crystal, symmetry, theory, result
Zr2Hf2P, "P-3m1, No. 164", HSE06, volume per atom 21.6 A^3/atom
lithium scandate, "I-42d, No. 122", r²SCAN+D3(BJ), average electron effective mass 1.01 m₀
Au2Sc2SeS3, Cm, PBEsol, polycrystalline transverse sound velocity 1.241 km s⁻¹; Debye temperature from elastic constants 144.6 K
Hf4AsGeN2, "P-6m2, No. 187", PBEsol, electrical resistivity at 300 K 18.3 μΩ-cm